Calculated properties

1. 4H-SiC (P63mc), O on C's site next to Si on C's site, 4H polytype, charge +1, spin 1/2, on the hexagonal site of C and the quasi-cubic site of C, about Cs symmetry, nucleus: Si with 4 C at 1.85 to 1.88 Å, 2.93 Å from the atom with the most spin, mean of 2 alike: HSE06 hybrid DFT (remark: this charge is never the stable one; the isotropic part lacks core polarization) smallest-magnitude principal value of the ²⁹Si hyperfine tensor -30.4 MHz, intermediate-magnitude principal value of the ²⁹Si hyperfine tensor -31.3 MHz, ²⁹Si HF tensor principal value Aii (largest in magnitude) -36.6 MHz
2. diamond cubic Si (Fd-3m), Se–Au complex (Se(Si)–Au(Si)), charge +2, spin 1/2, about Cs symmetry, nucleus: Si with 4 Si at 2.34 to 2.37 Å, 6.08 Å from the atom with the most spin, mean of 2 alike: HSE06 hybrid DFT (remark: the isotropic part lacks core polarization) smallest-magnitude principal value of the ²⁹Si hyperfine tensor -8.55 MHz, intermediate-magnitude principal value of the ²⁹Si hyperfine tensor -9.53 MHz, ²⁹Si HF tensor principal value Aii (largest in magnitude) -23.1 MHz